Crystal & Symmetry & System & Method & Remark & Result \\
\hline
Fe$_{3}$As & Pm-3m & (111) slab, 4.1 Å thick film & r2SCAN+rVV10 & doubtful & surface formation energy 1.7 J m⁻² \\
HfZn$_{2}$O$_{4}$ & Imma & Cd$_{Zn}$ center (4-fold site), 1 out of 8 & HSE06 hybrid DFT & - & calculated largest eigenvalue gap in the neighborhood of the Fermi level 3.737 eV; calculated HOMO-LUMO gap 3.737 eV \\